First-principles data

K2Sn2O3 in I213, (310) surface
functional: r2SCAN meta-GGA
remark: may be polar
surface energy: 0.59 J/m²

AuBS2 in I-42d, (211) surface plane
functional: r2SCAN meta-GGA
remark: perhaps lowered by a distortion
surface energy: 0.14 J/m²

Sr2Mg2Cu3Zn12 in R-3m, (0001) surface plane
functional: r2SCAN meta-GGA
surface energy: 0.93 J/m²

Cu3Ta7O19 in P-1, (1-10) surface plane
functional: r2SCAN+U
surface energy: 1.22 J/m²

Re2IrAl3Ge2 in P4mm, (001) surface plane
functional: r2SCAN meta-GGA
surface energy: 1.62 J/m²

ZrRhIn in P-62m, (20-21) surface
functional: r2SCAN meta-GGA
surface energy: 1.57 J/m²

Sn3Se4 in R-3m, (0001) surface plane
functional: r2SCAN+rVV10
surface energy: 0.17 J/m²

Zn3SbTe2 in P3m1, (01-12) surface plane
functional: r2SCAN+rVV10
surface energy: 0.44 J/m²

Ta5Nb4Ni28 in P21/m, (100) surface plane
functional: r2SCAN meta-GGA
surface energy: 2.53 J/m²

RuGa2Al in P42/mnm, (110) surface plane
functional: r2SCAN meta-GGA
remark: may be polar
surface energy: 1.66 J/m²

MgFe2PdO6 in R3, (0001) surface plane
functional: r2SCAN+U
surface energy: 1.32 J/m²

SmAcBe2O5 in Cc, (100) surface plane
functional: r2SCAN meta-GGA
surface energy: 1.14 J/m²

Ir2Pt6BeSi3 in Cmmm, (010) surface
functional: r2SCAN meta-GGA
surface energy: 2.13 J/m²

ZrW2N4 in Cc, (010) surface plane
functional: r2SCAN meta-GGA
surface energy: 2.93 J/m²

LiGaGe2N4 in Pc, (110) surface plane
functional: r2SCAN meta-GGA
remark: may be polar
surface energy: 1.86 J/m²

SrHgZn4 in P-6m2, (10-10) surface plane
functional: r2SCAN meta-GGA
surface energy: 0.79 J/m²

Er2SnS5 in Imm2, (010) surface plane
functional: r2SCAN meta-GGA
remark: may be polar
surface energy: 1.17 J/m²

Li6Cd5SnSb4 in I-4, (310) surface
functional: r2SCAN meta-GGA
surface energy: 0.53 J/m²

ordered Ge0.75Si0.25O2 in P-4, (101) surface plane
functional: r2SCAN meta-GGA
remark: may be polar
surface energy: 1.18 J/m²

CaAl2GeO6 in P21/c, (110) surface
functional: r2SCAN meta-GGA
surface energy: 0.91 J/m²

Sr2LaGeN in Pnma, (121) surface
functional: r2SCAN meta-GGA
surface energy: 0.75 J/m²

Ta2NiBe3 in R-3m, (01-12) surface plane
functional: r2SCAN meta-GGA
surface energy: 2.83 J/m²

ZnCo2Se4 in C2/m, (103) surface, no spin
functional: r2SCAN+rVV10
surface energy: 0.59 J/m²

MgZnTeSe in R3m, (11-20) surface plane
functional: r2SCAN+rVV10
surface energy: 0.53 J/m²

Ga4Si3P4N12 in P-43n, (110) surface plane
functional: r2SCAN meta-GGA
surface energy: 2.32 J/m²

Cu3TeS2 in Imm2, (121) surface plane
functional: r2SCAN meta-GGA
surface energy: 0.48 J/m²

LiBa3GaP2H2S in Pmm2, (103) surface plane
functional: r2SCAN meta-GGA
remark: may be polar
surface energy: 0.53 J/m²

Mg5In2Ga in I4/mcm, (001) surface plane
functional: DFT-LDA
surface energy: 0.67 J/m²

3C-SiC in F-43m, (110) surface plane
functional: r2SCAN+rVV10
surface energy: 3.42 J/m²
lab value: SiC (hexagonal, P63mc): mean surface energy = 3 J/m²

Ta2VRe2 in I4/mmm, (112) surface
functional: r2SCAN meta-GGA
surface energy: 3.41 J/m²

Ba4ScNb3O12 in Im-3m, (411) surface
functional: r2SCAN meta-GGA
surface energy: 1.25 J/m²

Mg2Ti3O8 in P-1, (101) surface plane
functional: r2SCAN meta-GGA
surface energy: 1.06 J/m²